Calculated properties

bare TiN(100) slab, reaction [C5H7O2]* + Mo(MeCp)(CO)2(NO) → [C5H7O2]Mo(MeCp)(CO)(NO)* + CO (Mo(MeCp)(CO)2(NO) = dicarbonyl(methylcyclopentadienyl)(nitrosyl)molybdenum) at a full inhibitor layer of acetylacetone (enol) (bound by Hacac → C5H7O2* + ½ H2; 3.4 per nm²), less one molecule per cell,, 1.78 nm² cell, gas at 10 Pa by transition-state theory on rev-vdW-DF2//r2SCAN+rVV10 (remark: not checked against measurements; an unconfirmed saddle; other bonds change too; with estimated vibrations) -> log₁₀ of the net reaction rate per surface site (s⁻¹) at 150 °C, side reactions ignored -23.7
clean (111) facet of Cu, reaction HfCp(NMe2)3 → Hf(C5H5)(NMe2)2* + NMe2* (HfCp(NMe2)3 = (cyclopentadienyl)tris(dimethylamido)hafnium) at a full inhibitor layer of octylphosphonic acid (bound by OctPO3H2 → PC8H18O3* + ½ H2; 5.4 per nm²), 1.48 nm² cell, gas at 10 Pa by transition-state theory on rev-vdW-DF2//r2SCAN+rVV10 (remark: not checked against measurements; a structure isn't fully relaxed; a surface atom is drawn up, over an unknown barrier; from a constrained structure, not a true saddle; its electronic state is in doubt; the final products' energy is unknown; with estimated vibrations) -> log₁₀ of the net reaction rate per surface site (s⁻¹) at 150 °C, side reactions ignored -47.4, log₁₀ of the net reaction rate per surface site (s⁻¹) at 250 °C, side reactions ignored -39.4, log₁₀ of the net reaction rate per surface site (s⁻¹) at 350 °C, side reactions ignored -34.0
dried amorphous SiO2, with strained, exposed Si and 1.4 free OH per nm², reaction [C6H5N]H* + Ru(EtCp)2 → [C6H5N]Ru(EtCp)* + EtCpH (Ru(EtCp)2 = bis(ethylcyclopentadienyl)ruthenium) at a full inhibitor layer of aniline (bound by aniline → C6H6N* + H*; 1.4 per nm²), less one molecule per cell,, 1.45 nm² cell, gas at 10 Pa by transition-state theory on rev-vdW-DF2//r2SCAN+rVV10 (remark: not checked against measurements; crowded by its periodic images; one patch of a glass that a learned potential made; the slab has a lower form; with estimated vibrations) -> log₁₀ of the net reaction rate per surface site (s⁻¹) at 150 °C, side reactions ignored -25.9, log₁₀ of the net reaction rate per surface site (s⁻¹) at 250 °C, side reactions ignored -21.6, log₁₀ of the net reaction rate per surface site (s⁻¹) at 350 °C, side reactions ignored -18.6
a-Al₂O₃ (7.2 OH/nm²), reaction O-[C5H10F3Si]* + MoO2Cl2 → O-MoOCl2(O[C5H10F3Si])* at a full inhibitor layer of (dimethylamino)dimethyl(3,3,3-trifluoropropyl)silane (bound by SiMe2(C2H4CF3)(NMe2) + H* → SiC5H10F3* + C2H7N; 1.8 per nm²), 1.11 nm² cell, gas at 10 Pa by transition-state theory on HSE06-D3(BJ)//r2SCAN+rVV10 (remark: not checked against measurements; one patch of a glass that a learned potential made; the product can fall back, so it assumes a further step that takes 1 s; the slab has a lower form; with estimated vibrations) -> log₁₀ of the net reaction rate per surface site (s⁻¹) at 250 °C, side reactions ignored -9.3, log₁₀ of the net reaction rate per surface site (s⁻¹) at 400 °C, side reactions ignored -9.6, log₁₀ of the net reaction rate per surface site (s⁻¹) at 550 °C, side reactions ignored -10.6
bare Mo(110), reaction [C4H9O3P]H* + MoF6 → [C4H9O3P]MoF5* + HF at a full inhibitor layer of butylphosphonic acid (bound by BuPO3H2 → PC4H10O3* + ½ H2; 5.9 per nm²), less one molecule per cell,, 1.54 nm² cell, gas at 10 Pa by transition-state theory on r2SCAN+rVV10 (remark: not checked against measurements; each molecule is taken to wait as the bound ion; from a constrained structure, not a true saddle; the adsorbed precursor is ionized, so this holds only at about one per cell; the reference layer relaxed to a lower form; the top may be a constrained point on the way into the layer; with estimated vibrations) -> log₁₀ of the net reaction rate per surface site (s⁻¹) at 250 °C, side reactions ignored 1.3, log₁₀ of the net reaction rate per surface site (s⁻¹) at 400 °C, side reactions ignored 3.6, log₁₀ of the net reaction rate per surface site (s⁻¹) at 550 °C, side reactions ignored 4.1
a-HfO₂ (6.7 OH/nm²), reaction [C2H5O]* + Hf(MeCp)2Me(OMe) → Me* + [C2H5O]Hf(MeCp)2(OMe) (Hf(MeCp)2Me(OMe) = methoxo(methyl)bis(methylcyclopentadienyl)hafnium) at a full inhibitor layer of ethanol (bound by EtOH + OH* → C2H5O* + H2O; 5.9 per nm²), 1.19 nm² cell, gas at 10 Pa by transition-state theory on HSE06-D3(BJ)//r2SCAN+rVV10 (remark: not checked against measurements; a higher saddle may lie on the way; one patch of a glass that a learned potential made; with estimated vibrations) -> log₁₀ of the net reaction rate per surface site (s⁻¹) at 150 °C, side reactions ignored -38.1, log₁₀ of the net reaction rate per surface site (s⁻¹) at 250 °C, side reactions ignored -31.6, log₁₀ of the net reaction rate per surface site (s⁻¹) at 350 °C, side reactions ignored -27.2
Cu2O(100) with 5.6 bridging OH per nm² (a model of copper's native oxide), carrying the product of Mo(cht)(CO)3 → Mo(cht)(CO)2* + CO, reaction Mo(cht)(CO)2* + H2 → MoH(CO)2(cht·H)*, 1.43 nm² cell, gas at 10 Pa by transition-state theory on rev-vdW-DF2//r2SCAN+rVV10 (remark: not checked against measurements; the product can fall back, so it assumes a further step that takes 1 s; the reference surface relaxed to a lower form; with estimated vibrations) -> log₁₀ of the net reaction rate per surface site (s⁻¹) at 150 °C, side reactions ignored -17.9, log₁₀ of the net reaction rate per surface site (s⁻¹) at 250 °C, side reactions ignored -16.4, log₁₀ of the net reaction rate per surface site (s⁻¹) at 350 °C, side reactions ignored -15.4, log₁₀ of the net reaction rate per surface site (s⁻¹) at 450 °C, side reactions ignored -14.7
Si(100)-(2×1):Cl with one Cl per dimer atom, reaction Mo(PhEt)2 → Mo(PhEt)* + PhEt (Mo(PhEt)2 = bis(ethylbenzene)molybdenum), 1.18 nm² cell, gas at 10 Pa by transition-state theory on optB88-vdW//r2SCAN+rVV10 (remark: r2SCAN+rVV10 missed its lab check on sticking probabilities; a lower path may exist; a structure isn't fully relaxed; an electron probably moves on adsorption; from a constrained structure, not a true saddle; its electronic state is in doubt; with estimated vibrations) -> log₁₀ of the net reaction rate per surface site (s⁻¹) at 150 °C, side reactions ignored -14.2, log₁₀ of the net reaction rate per surface site (s⁻¹) at 250 °C, side reactions ignored -11.6, log₁₀ of the net reaction rate per surface site (s⁻¹) at 350 °C, side reactions ignored -10.2, log₁₀ of the net reaction rate per surface site (s⁻¹) at 450 °C, side reactions ignored -9.2